Computed values

Crystal	Symmetry	System	Functional	Remark	Result	experiment
monoclinic Au-Cu compound Au3Cu2	C2/m, monoclinic	(001) surface plane, slab thickness = 4.5 Å	BEEF-vdW	doubtful: it includes the strain energy of another functional's geometry	specific surface energy 1.0 J m⁻²	Cu0.4Au0.6 (alloy): mean surface energy = 0.91 J/m² (1123 K)
CrP (chromium phosphide)	-	(100)-oriented film, approximately 9 Å thick, with Mo on the outermost Cr sites	DFT-PBEsol	-	workfunction 4.8 eV	-